ZrGeSi in F222, no. 22, (110) face, 8.9 Å thick by DFT (PBE) (remark: doubtful: it includes the strain energy of another functional's geometry) -> surface energy 1.81 J/m2